Calculations on the Vac_Cu-C_i associate in tetragonal CuAl2 (space group I4/mcm) with LAK + defect scattering theory (remark: not checked against measurements) yield a Δρ0,avg/c in the dilute limit of 12.6 μΩ cm per at.%.
With LAK + defect scattering theory, we obtain for the Vac_Ti-C_i associate in orthorhombic TiSi (space group Pnma) (in a hole beside the vacant site) (remark: not checked against measurements; only the initial slope, as a whole at.% may add far less) a Δρ0,avg/c in the dilute limit of 109 μΩ cm per at.%.
Calculations on the Vac_Al-O_i associate in tetragonal Os2Al3 (space group I4/mmm) (Al vacancy at Wyckoff 2a) with RPBE + defect scattering theory (remark: not checked against measurements; only metastable, as the same atoms are lower as a pair) yield a Δρ0,avg/c in the dilute limit of 63.0 μΩ cm per at.%.
With PBEsol + defect scattering theory, we obtain for interstitial N next to a vacancy of Ca in Al2Ca (space group Fd-3m) (remark: not checked against measurements; a host atom left its site as it relaxed) a residual resistivity per atomic percent in the dilute limit of 20.2 μΩ cm per at.%.
With PBEsol + defect scattering theory, we obtain for the Vac_Lu-O_i associate in cubic Al2Lu (space group Fd-3m) (remark: not checked against measurements) a residual resistivity per atomic percent in the dilute limit of 41.6 μΩ cm per at.%.
With LAK + defect scattering theory, we obtain for the Vac_Al-N_i associate in orthorhombic Al3Ni (space group Pnma) (Al vacancy at Wyckoff 8d) (remark: not checked against measurements; only metastable, as the same atoms are lower as a pair) a Δρ0,avg/c in the dilute limit of 47.3 μΩ cm per at.%.
With r²SCAN + defect scattering theory, we obtain for the Vac_Rh-N_i associate in orthorhombic Rh2Si (space group Pnma) (Rh vacancy at Wyckoff 4c, nearest Si neighbor at 2.47 Å) (remark: not checked against measurements) a Δρ0,avg/c in the dilute limit of 53.8 μΩ cm per at.%, a specific residual resistivity along the a axis (dilute limit) of 56.2 μΩ cm per at.%, a Δρ0,b/c in the dilute limit of 61.1 μΩ cm per at.% and a dilute-limit defect resistivity per at.% for current along c of 44.0 μΩ cm per at.%.
Calculations on the rearranged configuration of C initially on the Al site in cubic NiAl (space group Pm-3m) with r²SCAN + defect scattering theory (remark: not checked against measurements; a host atom left its site as it relaxed) yield a residual resistivity per atomic percent in the dilute limit of 11.4 μΩ cm per at.%.
With r²SCAN + defect scattering theory, we obtain for the Vac_Zr-O_i associate in hexagonal Zr4Al3 (space group P6/mmm) (2e-site Zr vacancy) (remark: not checked against measurements) a Δρ0,avg/c in the dilute limit of 44.1 μΩ cm per at.%, a specific residual resistivity along the a axis (dilute limit) of 53.3 μΩ cm per at.% and a dilute-limit defect resistivity per at.% for current along c of 25.6 μΩ cm per at.%.
Calculations on the Vac_Li-C_i associate in cubic LiAl (space group Fd-3m) with PBEsol + defect scattering theory (remark: not checked against measurements; only metastable, as the same atoms are lower as a pair; another form has nearly the same energy) yield a residual resistivity per atomic percent in the dilute limit of 115 μΩ cm per at.%.
With r²SCAN + defect scattering theory, we obtain for C at a vacancy of Ni near Ni on Al's site in trigonal Ni2Al3 (space group P-3m1) (substituting one 2d Al atom) (remark: not checked against measurements; another form has nearly the same energy) a Δρ0,avg/c in the dilute limit of 29.9 μΩ cm per at.%, a specific residual resistivity along the a axis (dilute limit) of 23.9 μΩ cm per at.% and a dilute-limit defect resistivity per at.% for current along c of 42.0 μΩ cm per at.%.
Calculations on the Vac_Al-O_i associate in rhombohedral Al5Mo (space group R-3c) (vacancy on the 12c Al site, in a hole beside the vacant site) with PBEsol + defect scattering theory (remark: not checked against measurements) yield a Δρ0,avg/c in the dilute limit of 28.1 μΩ cm per at.%.
With r²SCAN + defect scattering theory, we obtain for the Vac_Al-O_i associate in orthorhombic Al6Re (space group Cmcm) (8e-site Al vacancy) (remark: not checked against measurements; only the initial slope, as a whole at.% may add far less; probably only metastable against splitting into two defects) a Δρ0,avg/c in the dilute limit of 61.6 μΩ cm per at.%, a specific residual resistivity along the a axis (dilute limit) of 93.2 μΩ cm per at.%, a Δρ0,b/c in the dilute limit of 49.8 μΩ cm per at.% and a dilute-limit defect resistivity per at.% for current along c of 41.6 μΩ cm per at.%.
With PBEsol + defect scattering theory, we obtain for one excess Cl atom in orthorhombic PdSi (space group Pnma) (Si-site kick-out, with the displaced Si kept in the cell) (remark: not checked against measurements; less reliable, as a host atom has left its site) a Δρ0,avg/c in the dilute limit of 50.6 μΩ cm per at.%.
With LAK + defect scattering theory, we obtain for interstitial N next to a vacancy of Ni in Ni3Si (space group Pm-3m) (remark: not checked against measurements; may not be converged with the cell's size) a residual resistivity per atomic percent in the dilute limit of 61.7 μΩ cm per at.%.
Calculations on one excess P atom in orthorhombic TiSi2 (space group Fddd) (on the Si sublattice, displacing the host Si, axes ordered a < b < c) with r²SCAN + defect scattering theory (remark: not checked against measurements; a host atom left its site as it relaxed; probably only metastable against splitting into two defects) yield a Δρ0,avg/c in the dilute limit of 11.0 μΩ cm per at.%, a specific residual resistivity along the a axis (dilute limit) of 9.33 μΩ cm per at.%, a Δρ0,b/c in the dilute limit of 12.3 μΩ cm per at.% and a dilute-limit defect resistivity per at.% for current along c of 11.4 μΩ cm per at.%.
Calculations on interstitial N next to a vacancy of Al in Al2La (space group Fd-3m) with r²SCAN + defect scattering theory (remark: not checked against measurements) yield a residual resistivity per atomic percent in the dilute limit of 48.0 μΩ cm per at.%.
With r²SCAN + defect scattering theory, we obtain for the Vac_Mo-O_i associate in monoclinic Al8Mo3 (space group C2/m) (vacant Mo 2a site, cell choice with β = 101°) (remark: not checked against measurements; only the initial slope, as a whole at.% may add far less) a Δρ0,avg/c in the dilute limit of 321 μΩ cm per at.%, a specific residual resistivity along the a axis (dilute limit) of 249 μΩ cm per at.%, a Δρ0,b/c in the dilute limit of 503 μΩ cm per at.% and a dilute-limit defect resistivity per at.% for current along c of 226 μΩ cm per at.%.
Calculations on the Vac_Al-C_i associate in cubic Al3Li (space group Pm-3m) (in a hole beside the vacant site) with PBEsol + defect scattering theory (remark: not checked against measurements) yield a residual resistivity per atomic percent in the dilute limit of 11.1 μΩ cm per at.%.
Calculations on interstitial C next to a vacancy of Al in PdAl (space group P213) with LAK + defect scattering theory (remark: not checked against measurements) yield a residual resistivity per atomic percent in the dilute limit of 33.8 μΩ cm per at.%.
Calculations on the Vac_Co-Ta_i associate in cubic CoSi2 (space group Fm-3m) (in a hole beside the vacant site) with r²SCAN + defect scattering theory (remark: not checked against measurements; probably only metastable against splitting into two defects) yield a residual resistivity per atomic percent in the dilute limit of 18.7 μΩ cm per at.%.
Calculations on the Vac_Hf-C_i associate in orthorhombic HfSi (space group Pnma) with RPBE + defect scattering theory (remark: not checked against measurements; only the initial slope, as a whole at.% may add far less; spin-orbit coupling would change it; another form may be the real one) yield a Δρ0,avg/c in the dilute limit of 133 μΩ cm per at.%.
Calculations on the Vac_Al-N_i associate in cubic PtAl (space group P2_13) with r²SCAN + defect scattering theory (remark: not checked against measurements; only the initial slope, as a whole at.% may add far less; spin-orbit coupling would change it; only metastable, as the same atoms are lower as a pair; another form has nearly the same energy) yield a residual resistivity per atomic percent in the dilute limit of 126 μΩ cm per at.%.